Computed values

According to ωB97M-V//ωB97X-D3(BJ), gaseous HfCp2Br2 (name: dibromobis(cyclopentadienyl)hafnium) (remark: not checked against measurements) has a vertical ionization energy of 8.63 eV, an adiabatic ionization energy of 8.39 eV, a vertical electron affinity of 0.41 eV, an adiabatic electron affinity of 0.83 eV and an anion vertical detachment energy of 1.08 eV.

At the r2SCAN-D4//ωB97X-D3(BJ) level, gaseous CaS (name: calcium monosulfide) (remark: not checked against measurements) shows a vertical ionization energy of 6.92 eV, an adiabatic ionization energy of 6.73 eV, a vertical electron affinity of 1.24 eV, an adiabatic electron affinity of 1.33 eV and an anion vertical detachment energy of 1.36 eV.

According to r2SCAN-D4//ωB97X-D3(BJ), gaseous Cu(PMe3) (name: (trimethylphosphine)copper) (remark: not checked against measurements) has a vertical ionization energy of 5.44 eV, an adiabatic ionization energy of 5.31 eV, an adiabatic electron affinity (the anion is in loosely held pieces) of 0.38 eV and an anion vertical detachment energy (the anion is in loosely held pieces) of 1.46 eV.

According to B2GP-PLYP-D3(BJ)//ωB97X-D3(BJ), gaseous BiPh (name: phenylbismuth) (remark: not checked against measurements) has a vertical ionization energy of 7.16 eV, an adiabatic ionization energy of 7.15 eV, a vertical electron affinity of 1.21 eV, an adiabatic electron affinity of 1.29 eV and an anion vertical detachment energy of 1.25 eV.

At the PBE0-D3(BJ)//ωB97X-D3(BJ) level, gaseous WCl5(C2H4) (name: pentachloro(ethylene)tungsten) (remark: not checked against measurements) shows a vertical ionization energy of 8.45 eV, an adiabatic ionization energy of 8.27 eV, a vertical electron affinity of 3.07 eV, an adiabatic electron affinity of 3.35 eV and an anion vertical detachment energy of 3.62 eV.

At the PBE0-D3(BJ)//ωB97X-D3(BJ) level, gaseous HfCl2(OH) (name: dichloro(hydroxo)hafnium) (remark: not checked against measurements) shows a vertical ionization energy of 7.64 eV, an adiabatic ionization energy of 7.33 eV, a vertical electron affinity of 0.84 eV, an adiabatic electron affinity of 0.96 eV and an anion vertical detachment energy of 1.25 eV.

At the B2GP-PLYP-D3(BJ)//ωB97X-D3(BJ) level, gaseous Nb(NtBu)F (name: (tert-butylimido)fluoroniobium) (remark: not checked against measurements) shows a vertical ionization energy of 7.02 eV, an adiabatic ionization energy of 6.71 eV and a vertical electron affinity of 0.83 eV.

At the B2GP-PLYP-D3(BJ)//ωB97X-D3(BJ) level, gaseous GaMe3(CO) (name: carbonyltrimethylgallium) (remark: not checked against measurements) shows a vertical ionization energy of 9.29 eV, an adiabatic ionization energy of 8.28 eV, an adiabatic electron affinity of 0.36 eV and an anion vertical detachment energy of 1.29 eV.

At the B2GP-PLYP-D3(BJ)//ωB97X-D3(BJ) level, gaseous PCl2(OEt) (name: dichloro(ethoxy)phosphine) (remark: not checked against measurements) shows a vertical ionization energy of 10.02 eV, an adiabatic ionization energy of 9.11 eV, an adiabatic electron affinity of 0.84 eV and an anion vertical detachment energy of 3.08 eV.

According to CCSD(T)//ωB97X-D3(BJ), gaseous GaMe(OiPr) (name: isopropoxo(methyl)gallium) (remark: not checked against measurements) has a vertical ionization energy of 7.32 eV, an adiabatic ionization energy of 6.35 eV, a vertical electron affinity of 1.03 eV, an adiabatic electron affinity of 1.57 eV and an anion vertical detachment energy of 1.86 eV.

According to ωB97M-V//ωB97X-D3(BJ), gaseous PtBr2(CO)2 (name: dibromodicarbonylplatinum) (remark: not checked against measurements) has a vertical ionization energy of 9.62 eV, an adiabatic ionization energy of 9.15 eV, a vertical electron affinity of 1.13 eV, an adiabatic electron affinity of 2.03 eV and an anion vertical detachment energy of 2.95 eV.

At the PBE0-D3(BJ)//ωB97X-D3(BJ) level, gaseous tBuCOOH (name: pivalic acid) shows a vertical ionization energy of 10.05 eV and an adiabatic ionization energy of 9.61 eV.

According to B2GP-PLYP-D3(BJ)//ωB97X-D3(BJ), gaseous GeMe2Et (name: ethyldimethylgermanium) (remark: not checked against measurements) has a vertical ionization energy of 7.16 eV, an adiabatic ionization energy of 6.17 eV, a vertical electron affinity of 0.51 eV, an adiabatic electron affinity of 1.20 eV and an anion vertical detachment energy of 1.71 eV.

At the ωB97M-V//ωB97X-D3(BJ) level, gaseous WFCl4 (name: tetrachlorofluorotungsten) (remark: not checked against measurements) shows a vertical ionization energy of 9.17 eV, an adiabatic ionization energy of 8.83 eV, a vertical electron affinity of 3.07 eV, an adiabatic electron affinity of 3.38 eV and an anion vertical detachment energy of 3.69 eV.

According to PBE0-D3(BJ)//ωB97X-D3(BJ), gaseous i-C4H10 (name: isobutane) has a vertical ionization energy of 11.14 eV and an adiabatic ionization energy of 10.11 eV.

At the r2SCAN-D4//ωB97X-D3(BJ) level, gaseous AlCl(OH2) (name: aquachloroaluminium) (remark: not checked against measurements) shows a vertical ionization energy of 8.11 eV, an adiabatic ionization energy of 7.30 eV, an adiabatic electron affinity (the anion is in loosely held pieces) of 0.41 eV and an anion vertical detachment energy (the anion is in loosely held pieces) of 0.87 eV.